Calculated properties

Calculations on the conversion of C6H6* and O* to OH* and cyclic CCHCHCHCHCH* on iridium (100) with harmonic transition-state theory on r²SCAN+rVV10//rev-vdW-DF2 (remark: the same calculation in rev-vdW-DF2 missed its lab check on barriers) yield a log10 of the forward rate constant in s⁻¹ (200 °C, per site at unit coverages) of 1.4, a log10 of the forward rate constant in s⁻¹ (300 °C, per site at unit coverages) of 3.3, a log10 of the forward rate constant in s⁻¹ (400 °C, per site at unit coverages) of 4.6 and a log10 of the backward rate constant in s⁻¹ (300 °C, per site at unit coverages) of 8.5.
Calculations on Mo((CH3)3CN)2(N(CH3)2)2* → Mo((CH3)3CN)(N(CH3)2)2* + (CH3)3CN* on Mo(321) at an Al precoverage of 5.4 nm⁻² (in-plane cell area 1.67 nm²) with harmonic transition-state theory on RPBE//rev-vdW-DF2 (remark: may be too fast, as any rise to the separated fragments isn't counted; the reactant is unbound in this method, so this means little) yield a log10 of the forward rate constant in s⁻¹ (200 °C) of 13.0, a log10 of the forward rate constant in s⁻¹ (300 °C) of 13.1 and a log10 of the forward rate constant in s⁻¹ (400 °C) of 13.1.
With harmonic transition-state theory on r²SCAN+rVV10//rev-vdW-DF2, we obtain for the reaction Rh(C2H4)2(acac)* → Rh(CH3C(O)CHC(CH2)O)(C2H4)2* + H* on Rh(211) precovered with 11.2 B per nm² (1.78 nm² cell, acac: acetylacetonate) (remark: the same calculation in rev-vdW-DF2 missed its lab check on clean surfaces' barriers; the slab's lower magnetic state isn't used; may be too fast, as any rise to the separated fragments isn't counted) a log10 of the forward rate constant in s⁻¹ (200 °C) of 7.5, a log10 of the forward rate constant in s⁻¹ (300 °C) of 8.5, a log10 of the forward rate constant in s⁻¹ (400 °C) of 9.2 and a log10 of the reaction probability per collision from the gas (300 °C) of 0.0.
With harmonic transition-state theory on rev-vdW-DF2, we obtain for HCOOH* → HCOO* + H* on Ru(0001) already carrying 11.8 × 10¹⁴ F adatoms/cm² (in-plane cell area 1.02 nm²) (remark: this method missed its lab check on clean surfaces' barriers) a log10 of the forward rate constant in s⁻¹ (200 °C) of -4.2, a log10 of the forward rate constant in s⁻¹ (300 °C) of -1.3, a log10 of the forward rate constant in s⁻¹ (400 °C) of 0.8, a log10 of the backward rate constant in s⁻¹ (300 °C, per site at unit coverages) of 7.5 and a log10 of the reaction probability per collision from the gas (300 °C, if the layer doesn't block it) of -7.1.
With harmonic transition-state theory on RPBE//rev-vdW-DF2, we obtain for the reaction Al(N(CH3)2)2(Cp)* → Al(N(CH3)2)2* + (Cp)* on Al-terminated RuAl(100) (remark: an adsorbate's ring lies on the surface, and has nearly left its metal) a log10 of the forward rate constant in s⁻¹ (200 °C) of 11.2, a log10 of the forward rate constant in s⁻¹ (300 °C) of 11.8 and a log10 of the forward rate constant in s⁻¹ (400 °C) of 12.2.
With harmonic transition-state theory on rev-vdW-DF2, we obtain for the splitting of Al(CH3)F2* into AlF2* and CH3* on the Ni2Al3(10-11) surface with aluminum as the outermost layer (remark: this method missed its lab check on barriers) a log10 of the forward rate constant in s⁻¹ (200 °C) of 3.5, a log10 of the forward rate constant in s⁻¹ (300 °C) of 5.1, a log10 of the forward rate constant in s⁻¹ (400 °C) of 6.2, a log10 of the backward rate constant in s⁻¹ (300 °C, per site at unit coverages) of 7.7 and a log10 of the reaction probability per collision from the gas (300 °C) of 0.0.
With harmonic transition-state theory on rev-vdW-DF2, we obtain for HN(CH3)2* → N(CH3)2* + H* on Al/Cu-terminated η2-CuAl(001) (axes b < c < a) (remark: this method missed its lab check on barriers) a log10 of the forward rate constant in s⁻¹ (200 °C) of 5.0, a log10 of the forward rate constant in s⁻¹ (300 °C) of 6.5, a log10 of the forward rate constant in s⁻¹ (400 °C) of 7.5, a log10 of the backward rate constant in s⁻¹ (300 °C, per site at unit coverages) of 5.5 and a log10 of the reaction probability per collision from the gas (300 °C) of 0.0.